DFT results

hexagonal LaHI₂ (#194) (temperature: 300, mass of: H, mass: 79.9) was studied in Boltzmann equation in r2SCAN+rVV10, with H's mass set to 79.9, where its relative coherence contribution to the lattice thermal conductivity at 300 K (BTE, r2SCAN, one element's mass changed) equals 1.39 %, its four-phonon scattering fraction for heat-carrying modes at 300 K from the Boltzmann transport equation with r2SCAN and an altered atomic mass for one element equals 6.4 %, its mean free path above which phonons carry half of the heat at 300 K (Boltzmann transport equation, r²SCAN, altered mass for one element) equals 26.0 nm, its r2SCAN phonon thermal conductivity in the a direction at 300 K from Boltzmann transport theory with one element's mass artificially altered equals 4.31 W/m·K, its κL along b at 300 K (r2SCAN, phonon BTE, modified mass for one element) equals 4.31 W/m·K and its lattice thermal conductivity along the c axis at 300 K (BTE, r2SCAN, one element's mass modified) equals 0.86 W/m·K. Within Boltzmann equation in r2SCAN, with Mg's mass set to 112.4, orthorhombic MgSiAsP (#24) (temperature: 300, mass of: Mg, mass: 112.4) is found to have a relative coherence contribution to the lattice thermal conductivity at 300 K (BTE, r2SCAN, one element's mass changed) of 0.66 %, a four-phonon scattering fraction for heat-carrying modes at 300 K from the Boltzmann transport equation with r2SCAN and an altered atomic mass for one element of 7.7 %, a mean free path above which phonons carry half of the heat at 300 K (Boltzmann transport equation, r²SCAN, altered mass for one element) of 280.2 nm, a r2SCAN phonon thermal conductivity in the a direction at 300 K from Boltzmann transport theory with one element's mass artificially altered of 11.02 W/m·K, a κL along b at 300 K (r2SCAN, phonon BTE, modified mass for one element) of 11.13 W/m·K and a lattice thermal conductivity along the c axis at 300 K (BTE, r2SCAN, one element's mass modified) of 10.10 W/m·K. Within Boltzmann equation in r2SCAN, with N's mass set to 30.6, Sr3GeN3 (R-3) (temperature: 300, mass of: N, mass: 30.6) is found to have a relative coherence contribution to the lattice thermal conductivity at 300 K (BTE, r2SCAN, one element's mass changed) of 6.58 %, a four-phonon scattering fraction for heat-carrying modes at 300 K from the Boltzmann transport equation with r2SCAN and an altered atomic mass for one element of 4.4 %, a mean free path above which phonons carry half of the heat at 300 K (Boltzmann transport equation, r²SCAN, altered mass for one element) of 39.4 nm, a r2SCAN phonon thermal conductivity in the a direction at 300 K from Boltzmann transport theory with one element's mass artificially altered of 3.85 W/m·K, a κL along b at 300 K (r2SCAN, phonon BTE, modified mass for one element) of 3.85 W/m·K and a lattice thermal conductivity along the c axis at 300 K (BTE, r2SCAN, one element's mass modified) of 3.51 W/m·K. Ga4GeAs2Se (I-42m) (temperature: 300, mass of: As, mass: 121.8) was studied in Boltzmann equation in r2SCAN+rVV10, with As's mass set to 121.8, where its relative coherence contribution to the lattice thermal conductivity at 300 K (BTE, r2SCAN, one element's mass changed) equals 0.66 %, its four-phonon scattering fraction for heat-carrying modes at 300 K from the Boltzmann transport equation with r2SCAN and an altered atomic mass for one element equals 9.2 %, its mean free path above which phonons carry half of the heat at 300 K (Boltzmann transport equation, r²SCAN, altered mass for one element) equals 136.7 nm, its r2SCAN phonon thermal conductivity in the a direction at 300 K from Boltzmann transport theory with one element's mass artificially altered equals 16.66 W/m·K, its κL along b at 300 K (r2SCAN, phonon BTE, modified mass for one element) equals 16.66 W/m·K and its lattice thermal conductivity along the c axis at 300 K (BTE, r2SCAN, one element's mass modified) equals 14.65 W/m·K. langasite-type STGS (temperature: 300, mass of: Ga, mass: 27.0) was studied in Boltzmann equation in r2SCAN, with Ga's mass set to 27, where its relative coherence contribution to the lattice thermal conductivity at 300 K (BTE, r2SCAN, one element's mass changed) equals 28.27 %, its four-phonon scattering fraction for heat-carrying modes at 300 K from the Boltzmann transport equation with r2SCAN and an altered atomic mass for one element equals 12.8 %, its mean free path above which phonons carry half of the heat at 300 K (Boltzmann transport equation, r²SCAN, altered mass for one element) equals 8.6 nm, its r2SCAN phonon thermal conductivity in the a direction at 300 K from Boltzmann transport theory with one element's mass artificially altered equals 1.61 W/m·K, its κL along b at 300 K (r2SCAN, phonon BTE, modified mass for one element) equals 1.61 W/m·K and its lattice thermal conductivity along the c axis at 300 K (BTE, r2SCAN, one element's mass modified) equals 2.34 W/m·K. cubic ordered Mg₀.₇₅Zn₀.₂₅Te (#215) (temperature: 300, mass of: Mg, mass: 127.6) was studied in Boltzmann equation in r2SCAN, with Mg's mass set to 127.6, where its relative coherence contribution to the lattice thermal conductivity at 300 K (BTE, r2SCAN, one element's mass changed) equals 1.88 %, its four-phonon scattering fraction for heat-carrying modes at 300 K from the Boltzmann transport equation with r2SCAN and an altered atomic mass for one element equals 15.0 %, its mean free path above which phonons carry half of the heat at 300 K (Boltzmann transport equation, r²SCAN, altered mass for one element) equals 130.0 nm, its r2SCAN phonon thermal conductivity in the a direction at 300 K from Boltzmann transport theory with one element's mass artificially altered equals 6.75 W/m·K, its κL along b at 300 K (r2SCAN, phonon BTE, modified mass for one element) equals 6.75 W/m·K and its lattice thermal conductivity along the c axis at 300 K (BTE, r2SCAN, one element's mass modified) equals 6.75 W/m·K. wurtzite-derived zinc silicon nitride (temperature: 300, mass of: Si, mass: 72.6) was studied in Boltzmann equation in r2SCAN, with Si's mass set to 72.6, where its relative coherence contribution to the lattice thermal conductivity at 300 K (BTE, r2SCAN, one element's mass changed) equals 0.00 %, its four-phonon scattering fraction for heat-carrying modes at 300 K from the Boltzmann transport equation with r2SCAN and an altered atomic mass for one element equals 3.0 %, its mean free path above which phonons carry half of the heat at 300 K (Boltzmann transport equation, r²SCAN, altered mass for one element) equals 488.6 nm, its r2SCAN phonon thermal conductivity in the a direction at 300 K from Boltzmann transport theory with one element's mass artificially altered equals 54.28 W/m·K, its κL along b at 300 K (r2SCAN, phonon BTE, modified mass for one element) equals 58.36 W/m·K and its lattice thermal conductivity along the c axis at 300 K (BTE, r2SCAN, one element's mass modified) equals 64.06 W/m·K. Within Boltzmann equation in r2SCAN+rVV10, with Mg's mass set to 112.4, chalcopyrite magnesium germanium phosphide (temperature: 300, mass of: Mg, mass: 112.4) is found to have a relative coherence contribution to the lattice thermal conductivity at 300 K (BTE, r2SCAN, one element's mass changed) of 0.68 %, a four-phonon scattering fraction for heat-carrying modes at 300 K from the Boltzmann transport equation with r2SCAN and an altered atomic mass for one element of 8.4 %, a mean free path above which phonons carry half of the heat at 300 K (Boltzmann transport equation, r²SCAN, altered mass for one element) of 335.2 nm, a r2SCAN phonon thermal conductivity in the a direction at 300 K from Boltzmann transport theory with one element's mass artificially altered of 17.04 W/m·K, a κL along b at 300 K (r2SCAN, phonon BTE, modified mass for one element) of 17.04 W/m·K and a lattice thermal conductivity along the c axis at 300 K (BTE, r2SCAN, one element's mass modified) of 17.24 W/m·K.